Formula & Symmetry & System & Functional & Remark & Result \\
\hline
a-SiO$_{2}$ (4.1 F/nm²) & - & etch step (*O)2SiF2 + NF3(g) → (*O)SiF3 + *ONF2 (NF3 breaking the Si-O back bond), attack on the 1.61 Å bond of the Si with pre-reaction bonds to F (1.56, 1.58 Å) and O (1.60, 1.61 Å), in a cell of 1.45 nm² & HSE06-D3(BJ)//r2SCAN+rVV10 with a CCSD(T) cluster correction & not checked against measurements; one patch of a glass that a learned potential made; one site of one small amorphous model; the surface is metastable, as it has a lower form & adsorption energy ΔE$_{ads}$ of the unreacted species (more negative = more strongly bound) -0.20 eV; energy of the product state with respect to the non-interacting reactants -0.29 eV \\
zircon-type hafnium silicate & - & Si$_\text{Hf}$-Si$_\text{Hf}$ associate, charge +1, spin 1/2, about C1 symmetry, nucleus: O with 1 Si at 1.63 Å and 2 Hf at 2.12 to 2.28 Å, 2.8 Å from the atom with the most spin & DD-PBE0 on HSE06 geometries & - & isotropic hyperfine parameter a for ¹⁷O -4.80 MHz; ¹⁷O anisotropic HFCC A$_{aniso}$ (A∥ = A$_{iso}$ + 2A_aniso) -4.20 MHz; quadrupolar coupling constant χ of oxygen-17 2.84 MHz; N↑ − N↓ in the atom's Voronoi cell 0.021 electrons \\
ordered Hf$_{0.5}$Zr$_{0.5}$O$_{2}$ & Pc, #7 & Sc$_\text{Hf}$-N$_\text{O}$ associate, polar orthorhombic phase, Hf and Zr in alternate (001) planes, charge +1, spin 1/2, on the O site with 2 Hf and 1 Zr at a mean 2.11 Å, about C1 symmetry, nucleus: O with 1 N at 1.39 Å, 1 Hf at 2.20 Å, 1 Sc at 2.27 Å and 1 Zr at 2.44 Å, 1.39 Å from the atom with the most spin & DFT-HSE06 & - & isotropic hyperfine parameter a for ¹⁷O -12.2 MHz; ¹⁷O anisotropic HFCC A$_{aniso}$ (A∥ = A$_{iso}$ + 2A_aniso) -23.4 MHz; quadrupolar coupling constant χ of oxygen-17 -11.2 MHz; η$_{Q}$ 0.48; N↑ − N↓ in the atom's Voronoi cell 0.127 electrons; spin-up minus spin-down s occupation in the atom's PAW sphere 0.002 electrons \\
CH$_{3}$OH* → CH$_{3}$O* + H* on EtCp-precovered Ir(111) (1.9 EtCp/nm²) & - & 1.61 nm² of surface per periodic cell & rev-vdW-DF2 & this method missed its lab check on clean surfaces' barriers; it binds differently on the clean surface; the clean surface's cell may differ in width & coverage-induced shift of the transition-state energy from its clean-surface value, both relative to the gas phase 0.06 eV \\
pristine Mo(110) slab & - & band of the umbrella of CH3 bonded to C (mixed with the antisymmetric deformation of CH3 bonded to C; the lower in wavenumber of 2 such; one mode per cell) at the reacting site before the step Et* → CH2=CH2* + H* (earlier: Et is adsorbed alone), cell covering 1.1 square nanometres & DFT-PBEsol & not checked against measurements & infrared intensity I$_{⊥}$ (per cell, field perpendicular to the surface plane) 6.4 km/mol \\
amorphous form of In$_{2}$O$_{3}$ & - & In atom (bonded to 6 O at 2.09 to 2.34 Å), quenched sample no. 7, free of defects & DFT-r2SCAN & such values missed their lab check, which had only other elements; a learned potential made the glass & ¹¹⁵In quadrupole coupling C_Q (eQV_zz/h) -282 MHz; asymmetry parameter η of the electric field gradient tensor 0.33 \\
Rh(100) with adsorbed RhCl(CO)$_{2}$ & - & - & optB88-vdW//rev-vdW-DF2 & the same calculation in rev-vdW-DF2 missed its lab check; some starts fell apart, so it may be short-lived & adsorption energy (negative values indicate binding) -3.98 eV; formation energy relative to Rh(s), CH$_{4}$(g), H$_{2}$O(g), HCl(g) and H$_{2}$(g) 0.81 eV \\
amorphous Ga-Zn oxide (Ga:Zn = 1:5) & - & Zn atom (bonded to 4 O at 1.92 to 2.05 Å) (the higher in coupling of 2 such), defect-free, quenched sample 6 & HSE06 on r2SCAN geometries & such values missed their lab check; a learned potential made the glass & C_Q(⁶⁷Zn) 20.0 MHz \\
bare a-Al$_{2}$O$_{3}$ & - & Ga atom (bonded to 2 C, and to O of the surface) of intact adsorbed GaMe3, surface coverage 0.90 nm⁻² & PBEsol ΔSCF on r2SCAN+rVV10 geometries & its lab check passed, but had no case like this; one small patch, and a learned potential made the glass; partly dissociated, with a bond stretched by over 18%; its calibration, in a metal, may not carry over; at best metastable, as a reacted form is lower & BE(Ga 2p3/2) relative to E$_{vac}$ of the surface prior to adsorption (single-line experimental calibration) 1123.12 eV \\
HfO2 & Pca21 & Ta on Hf's site next to Y on Hf's site, in its lowest form at each charge & DFT-r2SCAN & the supercell may bias an open shell's anisotropy; not checked against measurements & lowest of the three principal elastic dipole components, charge +1, Fermi level pinned to the VBM (positive = lattice dilation) 3.0 eV; intermediate principal double-force moment of the defect (elastic dipole, positive = expansive), charge +1, Fermi level at the top of the valence band 4.6 eV; highest principal component of the elastic dipole tensor, P$_{max}$ (charge state +1, Fermi level at the valence band maximum, positive for expansion of the host) 10.9 eV \\
Hf(NH$_{2}$)Br$_{4}$(ads) → HfBr$_{4}$(ads) + NH$_{2}$(ads) on mixed-terminated (Hf/N) HfN(100) & - & - & harmonic transition-state theory on RPBE//rev-vdW-DF2 & - & log10 of the rate constant of the forward reaction in s⁻¹ at 200 °C 0.9; log10 of the rate constant of the forward reaction in s⁻¹ at 300 °C 2.9; log10 of the rate constant of the forward reaction in s⁻¹ at 400 °C 4.4; log10 of the site-normalized backward rate constant in s⁻¹ at unit coverages, 300 °C 6.0 \\
H/Ge(111) at a coverage of one H on every top-layer Ge atom & - & etch step (*Ge)SiHF2 → *GeH + SiF2(g) (SiF2 leaving), computational cell spanning 1.25 nm² in the surface plane & r2SCAN+rVV10 & its k-points omit Γ, so the gap may be too wide & slab HOMO energy vs. vacuum before the reaction step -4.90 eV; slab LUMO energy vs. vacuum before the reaction step -3.41 eV; vacuum-referenced energy of the slab's highest occupied state after reaction and desorption of any volatile product -4.69 eV \\
Zn$_{2}$SnO$_{4}$ (P$_{4122}$) with Sb at 1.5×10²¹ cm⁻³ on 12.5% of Sn sites & - & neutral dopants in a periodic supercell, undoped r2SCAN lattice parameters, without SOC & DFT-r2SCAN & not checked against measurements & relative band velocity at E$_{F}$ (doped/undoped, with the dopant-array band-folding correction) 1; unfolded spectral weight at the Fermi wave vector k$_{F}$ 94 %; Sb contribution to the band at the Fermi level 8.3 %; contribution of the replaced host atom to the band at the Fermi surface before doping 2.7 % \\
polar o-Hf$_{0.5}$Zr$_{0.5}$O$_{2}$ with 12.5% of the cations replaced by Sc and 3.12% of the O sites left vacant as compensation & - & (111) film under +2% biaxial strain, one quasirandom Hf$_{14}$Zr$_{14}$Sc$_{4}$O$_{62}$ supercell, lowest of the unconstrained polarization-reversal paths found, 32 f.u. reversed & HSE06 on r2SCAN+rVV10 geometries & not checked against measurements; the polar phase is strongly distorted & energy barrier for polarization reversal 10.6 meV per formula unit \\
hydroxylated rutile SnO2(110), with 4.7 terminal OH and 4.7 bridging OH per nm² & - & reaction O-H* + ZnEt2 → O-ZnEt* + C2H6 (first ligand exchange), 1.29 nm² cell & RPBE//r2SCAN+rVV10 & not checked against measurements; charge probably enters the slab's conduction band, so it's sensitive to the k-mesh and method; sensitive to the slab's thickness; the path was followed in a higher electronic state; the surface has already gained unpaired spins & E$_{ads}$ of the unreacted molecule (negative = bound) -0.15 eV \\
gallium nitride (GaN) & - & Fe$_\text{i}$ center, N↑ − N↓ equivalent to 5 μB at q = +3 and 4 μB at q = +2 & DD-r2SCAN & - & trap level E$_{t}$ − E$_{v}$ (3+/2+) 0.45 eV; trap depth E$_{c}$ − E$_{t}$ (3+/2+) 3.24 eV \\
wurtzite ZnO & P63mc & Mg on Zn's site next to interstitial Li, charge +1, Cs symmetry, local vibrational mode: the highest of 5 & DFT-r2SCAN & its lab check passed, but had no case like this; may lie within the host's longitudinal optical band & isotope shift Δω of the harmonic mode frequency for the ⁶Li defect relative to the ⁷Li defect 21.1 1/cm \\
amorphous In-Ga mixed oxide with a molar In-to-Ga ratio of 1:5 & - & Ga atom (bonded to 4 O; 2.61 Å from the defect) at an O vacancy (charge 0; the missing O was bonded to 1 In and 2 Ga; nearest metals Ga at 1.4 Å, In at 1.7 Å, Ga at 2.6 Å, Ga at 3.5 Å and Ga at 3.5 Å) & LAK on r2SCAN geometries & such values missed their lab check; a learned potential made the glass; includes a lasting rearrangement of the glass & ⁷¹Ga quadrupolar coupling constant C_Q -17.2 MHz \\
monoclinic ZrO2 & P21/c & Fe on Zr's site, net spin 5 μB at charge -1 and 4 μB at charge -2 & HISS & the carrier changes its orbital on the way; from an extrapolated curve; such barriers missed their lab check, and real ones can be far lower & classical electron-capture energy barrier from the crossing of the configuration-coordinate curves, initial charge -1 0.48 eV \\
Si2Cl6 adsorbed on Co/Si-terminated CoSi(100) precovered with 2.6 acac per nm² & - & 1.56 nm² cell, acac: acetylacetonate & r2SCAN+rVV10//rev-vdW-DF2 & the same calculation in rev-vdW-DF2 missed its lab check on clean surfaces; an adsorbed state may be short-lived; the slab's lower magnetic state isn't used; the clean surface's cell may differ in width; it binds differently on the clean surface & change in adsorption energy relative to the clean surface (positive = weaker binding) 1.31 eV \\
amorphous In-Ga mixed oxide with a molar In-to-Ga ratio of 3:1 & - & O atom (bonded to 3 In; 3.64 Å from the defect) at interstitial H (charge +1; as a hydroxyl; nearest metals In at 2.5 Å, In at 2.7 Å, In at 2.9 Å, In at 3.2 Å and In at 3.3 Å) & HSE06 on r2SCAN geometries & such values missed their lab check; a learned potential made the glass & C_Q (e²qQ/h) of ¹⁷O 5.31 MHz \\
amorphous multicomponent oxide with In, Ga and Zn cations in a mole ratio of 5:1:6 & - & O atom (bonded to 1 In, 1 Ga and 1 Zn; 2.08 Å from the defect) at interstitial H (charge -1; as a hydroxyl; nearest metals In at 2.7 Å, Zn at 2.7 Å, Ga at 2.8 Å, Zn at 2.8 Å and Zn at 3.3 Å) & HSE06 on r2SCAN geometries & such values missed their lab check; a learned potential made the glass; it may ionize in a larger cell; metals trap two of the electrons, and in HSE06 such forms are almost never as stable as charge +1 & C_Q (e²qQ/h) of ¹⁷O 4.51 MHz \\
Al(CH$_{3}$)$_{2}$ClI_ads + Cu_ads → Al(CH$_{3}$)ClI_ads + Cu(CH$_{3}$)_ads on the θ-CuAl$_{2}$(101) surface terminated by both Al and Cu & - & - & harmonic transition-state theory on rev-vdW-DF2 & this method missed its lab check on barriers & log₁₀(k$_{1}$/s⁻¹), forward step, per site with θ = 1 for each adsorbed reactant, T = 200 °C -0.8; log₁₀(k$_{1}$/s⁻¹), forward step, per site with θ = 1 for each adsorbed reactant, T = 300 °C 1.4; log₁₀(k$_{1}$/s⁻¹), forward step, per site with θ = 1 for each adsorbed reactant, T = 400 °C 3.0; log10 of the site-normalized backward rate constant in s⁻¹ at unit coverages, 300 °C 0.7 \\
amorphous multicomponent oxide with In, Ga and Zn cations in a mole ratio of 2:1:3 & - & Zn atom (neighbours O at 1.98, 2.00, 2.08 and 2.14 Å; H at 1.87 Å; nearest metal In at 2.92 Å; 1.86 Å from the defect) at interstitial H (charge -1; as H on metal; nearest metals Zn at 1.9 Å, In at 1.9 Å, Zn at 2.1 Å, Zn at 2.2 Å and In at 3.4 Å) & LAK ΔSCF on r2SCAN geometries & not checked against measurements; a learned potential made the glass; usually not the lowest form at this charge; includes a lasting rearrangement of the glass; without the cell's charged background, about 0.2 eV higher per unit of positive charge & ΔBE(Zn 2p) relative to the Zn mean in the defect-free film 0.03 eV \\